Compound; Space group; Case; Functional; Remark; Result; experiment
ZrNiIr; P63/mmc, no. 194; (10-10) surface, spin-paired calculation; r2SCAN; -; work function 3.28 eV; -
YPt3Ge; P4mm, no. 99; -; r2SCAN; -; "volumetric mass density 13.30 g/cm³; E_compound − E_competing phases -1 meV per atom; E_coh per atom 5.99 eV per atom; total DOS at the Fermi energy 0.40 per eV per atom"; -
LiInO2; I41/amd; -; r2SCAN's bands fitted to HSE06's (with spin-orbit coupling); -; input bandgap (HSE06+SOC) 3.39 eV; -
Mo3Ir; Pm-3n, no. 223; (310) surface; PBEsol; -; surface energy γ 3.21 J m⁻²; -
SrCu3O4; Pm-3n, no. 223; -; r2SCAN+U, at 300 K with vibrations; -; finite-temperature volume V at 300 K (r²SCAN+U, vibrations included) 11.60 Å³/atom; -
Cu2GaBS4; I-4, no. 82; (121) surface; r2SCAN; may be polar; surface energy γ 0.73 J m⁻²; -
Sb4As3; R-3m; -; r2SCAN+D4; -; "volumetric mass density 6.31 g/cm³; E_compound − E_competing phases 18 meV per atom; total DOS at the Fermi energy 0.11 per eV per atom"; -
CaZr5O11; Cmcm, no. 63; -; r2SCAN; -; bulk modulus B 149 GPa; -
ScMn6Sn4Ge2; P6/mmm, no. 191; (10-10) surface; r2SCAN; -; surface energy γ 0.98 J m⁻²; -
Ti4CO; I-4m2; -; r2SCAN; -; average volume per atom 12.9 Å³/atom; -
Nb2CdC; P63/mmc; -; r2SCAN; -; "shear modulus G 89 GPa; tensile modulus 225 GPa"; -
HfS2; P-3m1, no. 164; carriers: holes; a thermal average over PBEsol's bands (fitted to HSE06's, with spin-orbit coupling); -; m*h,cond (HSE06 bands) 0.615 m_0; -
CdGa4As4S; R3m, no. 160; -; HSE06; -; formation energy per atom -0.51 eV per atom; -
Hg4ZnSe5; R3m; -; HSE06; without spin-orbit coupling; calculated electronic band gap 0.10 eV; -
Zr3HgO; Cmcm, no. 63; (001) surface; r2SCAN+rVV10; -; surface energy γ 1.98 J m⁻²; -
V8Sn; R-3, no. 148; -; PBEsol; -; bulk modulus B 182 GPa; -
Ca4Se3S; R3m, no. 160; -; r2SCAN+rVV10; -; formation energy per atom -2.02 eV per atom; -
Bi4GeSe7; P-3m1; (10-14) surface; r2SCAN; -; surface energy γ 0.29 J m⁻²; -
Rh6In2Si; Fm-3m, no. 225; -; r2SCAN; -; "shear modulus G 51 GPa; tensile modulus 140 GPa"; -
MgHgS2; P-4m2, no. 115; -; phonons at Γ and the response to a field (r2SCAN); -; "static dielectric constant used in AMSET 12.2; polar phonon effective energy ħω_eff 24 meV"; -
α-BaCu2S2; -; -; HSE06; -; "calculated smallest direct band-gap energy Eg,dir 2.14 eV; volumetric mass density 5.58 g/cm³; E_compound − E_competing phases -20 meV per atom"; band gap = 2.3 eV (α)
Ba6ZrO8; I4/mmm; -; HSE06; -; calculated electronic band gap 3.49 eV; -
RbInO; C2/m, no. 12; -; DD-r2SCANH with spin-orbit coupling; -; lowest direct band-to-band transition energy minus band gap in DD-r2SCANH 0.67 eV; -
Ga5As3Se3; Cm, no. 8; -; r2SCAN+rVV10; -; net spin moment 0.00 μB/atom; -
BiGeTe3; R-3, no. 148; temperature: 300; Boltzmann equation in r2SCAN+D4; -; "r2SCAN BTE lattice thermal conductivity at 300 K, averaged over x, y and z 2.03 W/m·K; smallest principal value of the lattice thermal conductivity tensor at 300 K from r²SCAN with van der Waals interactions 0.718 W/m·K; ratio of κL in the most conductive direction to that in the least conductive at 300 K (Boltzmann transport, r²SCAN) 3.74; r2SCAN+vdW average phonon linewidth-to-frequency ratio at 300 K 1.7 %; proportion of κL due to wave-like phonon tunnelling at 300 K (Boltzmann equation, r2SCAN) 3.97 %"; -
Ba2SrZn2P4; C2/m; -; r2SCAN; -; average volume per atom 24.8 Å³/atom; -
Ti4BeN2; Cmcm, no. 63; -; r2SCAN; -; formation energy per atom -1.28 eV per atom; -
Mg3HgS4; Pmn21; (120) surface; r2SCAN; -; surface energy γ 0.48 J m⁻²; -
Cs2InBr5; I4mm, no. 107; -; HSE06; -; "calculated smallest direct band-gap energy Eg,dir 3.70 eV; calculated electronic band gap Eg with SOC included 3.57 eV"; -
Zr2Zn2Al; I4/mmm; -; r2SCAN, from the Fermi surface; -; mean plasma energy ħω_p 4.25 eV; -
Ti8O13; R-3, no. 148; -; HSE06; -; formation energy per atom -3.10 eV per atom; -
α-Ta2C; P-3m1, no. 164; -; Meep, on r2SCAN; -; "extinction ratio of the wire grid at 248 nm 36.7 dB; TM transmittance of the wire-grid polarizer at 248 nm 43 %"; -